clean copper (111) versus OH-terminated amorphous TiO2 (4.1 OH/nm²), initial uptake of (cyclopentadienyl)tris(dimethylamido)hafnium with no inhibitor, precursor at 10 Pa by transition-state theory on optB88-vdW//r2SCAN+rVV10 (no better than guessing on published processes) (remark: r2SCAN+rVV10 missed its lab check on sticking probabilities; first steps on ideal surfaces, not a film's selectivity; one patch of a glass that a learned potential made; this approach missed its lab check on selectivity; uptake on Cu(111) may be too high; uptake on TiO2 may be too high) → log10[uptake rate on Cu(111) / uptake rate on TiO2] at 150 °C -0.1, log10[uptake rate on Cu(111) / uptake rate on TiO2] at 250 °C -0.8, log10[uptake rate on Cu(111) / uptake rate on TiO2] at 350 °C -1.6